crystal; space group; method; result
tetragonal Cs2CdTiO4; No. 82; r2SCAN+D3(BJ); "lowest optical phonon at the zone centre (negative if imaginary) 44.57 cm⁻¹; mean electronic relative permittivity 3.418; long-wavelength refractive index (mean over directions) 1.849; birefringence (extraordinary less ordinary index) -0.044"
orthorhombic La2Ag2AlInGa4; No. 25; HSE; formation energy -0.53 eV/atom